Calculated properties

the pristine (001) facet of C54-type TiSi2 was studied in r2SCAN ΔSCF on r2SCAN+rVV10 geometries (remark: its lab check passed, but had no case like this; the thin slab distorts; the surface is metastable, as it has a lower form), where its Fermi-referenced Si 2p3/2 binding energy of the interior line in the bulk, calibrated using one measured line equals 98.97 eV.
Within B2GP-PLYP-D3(BJ)//ωB97X-D3(BJ), gaseous Ir(EtCp)(cod) (name: (1,5-cyclooctadiene)(ethylcyclopentadienyl)iridium) (remark: not checked against measurements) is found to have a vertical IP of 7.02 eV and an adiabatic ionisation potential (AIP) of 6.63 eV.
the reaction [Si(C6H4O2)(OH)3]⁻(aq) ⇌ [SiO(C6H4O2)(OH)2]²⁻(aq) + H⁺(aq) (ligand, in any protonation state: catecholate) was studied in r2SCAN-D4/SMD//B3LYP-D4 with no outer waters and a literature proton hydration energy (remark: the same calculation in ωB97M-V/SMD missed its lab check; the method's mean absolute error on like measurements is 4.0 log units), where its pK_a at 25 °C equals 20.7.
the Ti(CH3)Cl3* → TiCl3* + CH3* step on the Al-terminated (110) facet of γ-TiAl was studied in harmonic transition-state theory on RPBE//rev-vdW-DF2 (remark: may include the slab's own magnetism), where its base-10 logarithm of the per-site reverse rate constant in s⁻¹ at 300 °C and unit coverages equals 7.7.
Within optB88-vdW//rev-vdW-DF2, the reaction Mo(CH2CHCH2)Cp(CO)* → Mo(CH2CHCH2)(Cp)* + CO* on Mo(111) (remark: this method puts whole depositions too far uphill) is found to have a ΔE_r (each adsorbed species calculated separately) of -0.21 eV.
gaseous Mg(Me-amd)2 (Me-amd: N,N'-dimethylacetamidinato) was studied in PBE0-D3(BJ), where its magnitude of the dipole moment equals 0.01 D, its E_HOMO equals -5.37 eV, its calculated HOMO–LUMO gap equals 5.10 eV, its ZPE equals 689.4 kJ mol⁻¹, its S°_298 equals 561 J/(mol K) and its harmonic frequency of the strongest IR band equals 1591 cm-1.
Within PBE0-D3(BJ)/SMD//B3LYP-D4, the reaction of the HF2⁻ anion with SiF3–OSi(OSiH3)3 (model compound for SiO2) that cleaves the Si–O linkage in water (3 extra explicit H2O, [etchant] = 1 M, associative pathway) (remark: this method missed its lab check) is found to have a G(reactant complex) − G(separated reactants) at 25 °C of 33.0 kJ mol⁻¹, a Gibbs free energy of the first intermediate (adduct) relative to the separated reactants at 25 °C of -21.3 kJ mol⁻¹, a ΔG‡ of TS2 (Si–F bond making with H transfer, 25 °C) measured from the separated reactants of 0.9 kJ mol⁻¹, a Gibbs energy ΔG of the 2nd intermediate (addition complex) relative to the infinitely separated reactants at 25 °C of -21.3 kJ mol⁻¹, a relative free energy ΔG of the adduct INT3 at 25 °C with the separated reactants as reference of -29.9 kJ mol⁻¹ and a product-complex free energy at 25 °C, referenced to the free reactants of -36.0 kJ mol⁻¹.
Within collision-limit rate theory on PW6B95-D3(BJ)//ωB97X-D3(BJ), the gas-phase ligand exchange via proton transfer AlCl3 + (CH3)2NNH2 → Al(CH3N(CH3)NH)Cl2 + HCl (remark: the same calculation in ωB97M-V missed its lab check on rates; no saddle was found, and the real rate may be far lower; the pair may be trapped as a complex) is found to have an upper-bound log₁₀[k_∞(100 °C)/(cm³ molec⁻¹ s⁻¹)] of -14.6, an upper-bound log₁₀[k_∞(200 °C)/(cm³ molec⁻¹ s⁻¹)] of -13.7, an upper-bound log₁₀[k_∞(300 °C)/(cm³ molec⁻¹ s⁻¹)] of -13.0 and an upper-bound log₁₀[k_∞(400 °C)/(cm³ molec⁻¹ s⁻¹)] of -12.6.
An O atom (bonded to 3 In and 1 Ga; 3.92 Å from the defect) at interstitial H (charge +1; as a hydroxyl; nearest metals Zn at 2.4 Å, Zn at 2.4 Å, In at 2.7 Å, In at 3.4 Å and Ga at 3.5 Å) in amorphous In-Ga-Zn oxide (In:Ga:Zn = 2:2:1) was studied in HSE06 on r2SCAN geometries (remark: such values missed their lab check; a learned potential made the glass), where its oxygen-17 quadrupolar coupling C_Q equals 2.22 MHz.
Within r2SCAN on HSE06 geometries, an oxygen divacancy (V_O–V_O) in cubic Y2O3 (space group Ia-3) (charge +1, spin 1/2, about C2 symmetry, nucleus: O with 4 Y at 2.25 to 2.36 Å, 4.72 Å from the atom with the most spin, mean of 2 alike) is found to have a ¹⁷O nuclear quadrupole coupling e²Qq/h of 0.53 MHz and a N↑ − N↓ in the atom's Voronoi cell of 0.020 electrons.
Mo(cyclo[CCHCHCHCH])Cp adsorbed on Si-terminated Mo5Si3(110) was studied in RPBE//rev-vdW-DF2 (remark: the same calculation in rev-vdW-DF2 missed its lab check), where its formation energy, ΔE_form, using solid Mo, CH4 gas and H2 gas as references equals 12.39 eV.
a free-standing (110) film of 4 cation layers cut from monoclinic (P21/c) Hf0.5Zr0.5O2 (Hf and Zr in alternate planes, bare) was studied in HSE06 on r2SCAN+rVV10 geometries (remark: this method missed its lab check; the k-mesh can miss a band edge), where its bulk-referenced ionization potential (average of the two surfaces) equals 6.87 eV.
(2,4-dimethylpentadienyl)(ethylcyclopentadienyl)ruthenium adsorbed on a full inhibitor layer of acetylacetone (enol) (bound by Hacac + NH2* → C5H7O2* + NH3; 3.4 per nm²) on amorphous Si3N4 with 4.3 NH2 and 4.3 NH per 100 Å² of surface (1.16 nm² of surface per supercell) was studied in optB88-vdW//r2SCAN+rVV10 (remark: not checked against measurements; one patch of a glass that a learned potential made; the slab has a lower form), where its ΔE_ads for the molecularly adsorbed state (negative = stable) equals -0.94 eV.
the aqueous reaction with reactants H2O and SiH3Cl and products HCl and SiH3(OH) (pure water as a continuum only, non-dissociated solutes at 1 mol/L) was studied in DLPNO-CCSD(T)/CBS//B3LYP-D4 plus ωB97M-V/SMD solvation (remark: checked against only a few measurements), where its reaction Gibbs energy Δ_rG at 25 °C equals 6.6 kJ mol⁻¹.
Within RPBE on rescaled r2SCAN geometries, an unsupported 2.39-nm-thick nanosheet with (0001) faces, made of MoP (space group P-6m2) (15-layer slab, Mo-terminated on both sides) is found to have a Fermi-level DOS per atom of 0.556 states/(eV atom).
Within binary-encounter-Bethe (BEB) theory on Hartree-Fock orbitals with an ωB97M-V threshold, gaseous AlMe2(nPr) (name: dimethyl(propyl)aluminium) (remark: not checked against measurements) is found to have a peak electron-impact TICS of 17.4 Å² and an electron kinetic energy at the ionisation cross-section peak (E_peak) of 70 eV.